a 6-atom Fe cluster on β-Si3N4(10-10) with 4.5 NH2 and 4.5 NH per nm² (unreacted with the surface) was studied in DFT-PBEsol (remark: the same calculation in r2SCAN+rVV10 missed its lab check; the flat form isn't level), where its energy of the heaped or upright form relative to the flat-lying form equals -3.05 eV.